Computed values

## potassium aluminum molybdate (KAlMo₂O₈) (P3̄m1), (101̄0) surface, t_film = 9.7 Å
DFT-r2SCAN results
electron affinity: 5.84 eV

## CsCl, (001) film, about 14 Å thick
optB88-vdW results
remark: doubtful
electron affinity: 2.30 eV